First-principles data

When rhombohedral ordered PbS0.5Te0.5 [R-3m, no. 166] is calculated with PBEsol, the mean electron effective mass is 0.12 m_e.

When rhombohedral ordered Na0.5Li0.5TaO3 [R3, no. 146] is calculated with LDA, the mean electron effective mass is 2.40 m_e.

When zinc blende aluminium phosphide is calculated with r2SCAN, the mean electron effective mass is 0.32 m_e.

We ran rev-vdW-DF2 on hexagonal ordered In0.5Al0.5Te [P-6m2, no. 187] and found that its mean electron effective mass is 0.31 m_e.

When InGaAl2O6 [Cm] is calculated with PBE, the mean electron effective mass is 0.29 m_e.

When HfZrGe2O8 [Pm] is calculated with PBEsol, the mean electron effective mass is 0.70 m_e.

When NaNbO3 [R3c] is calculated with PBEsol, the mean electron effective mass is 0.82 m_e.

We ran PBEsol on monoclinic In2TeS2 [Cc, no. 9] and found that its mean electron effective mass is 0.13 m_e.

When monoclinic SnTiHf2S8 [Cm, no. 8] is calculated with PBE+D3(BJ), the mean electron effective mass is 0.52 m_e.

We ran PBE+D3(BJ) on monoclinic Bi2TeSSe [Pm, no. 6] and found that its mean electron effective mass is 0.17 m_e.

When a sheet of 2H-WSSe [P63mc] (3 layers) is calculated with r2SCAN+rVV10, the mean electron effective mass is 0.33 m_e.

When rhombohedral GeSb2Se2Te2 [R3m, no. 160] is calculated with PBEsol (remark: doubtful: the gap is so narrow that the bands may be inverted), the mean electron effective mass is 0.13 m_e.

We ran r2SCAN+D3(BJ) on orthorhombic ordered Cd0.5Zn1.5SO [Amm2, no. 38] and found that its mean electron effective mass is 0.19 m_e.

When tetragonal Ge2CO2 [I-4m2, no. 119] is calculated with LAK (remark: doubtful: differences from other cells or methods may come from unequal k-meshes, smearings or other settings), the mean electron effective mass is 0.29 m_e.

We ran LDA on LiAgBi2I8 [C2/m] (remark: doubtful) and found that its mean electron effective mass is 0.37 m_e.

We ran PBE+D3(BJ) on a sheet of In3Ga3Se5Te [Cm] (1 layer) and found that its mean electron effective mass is 0.18 m_e.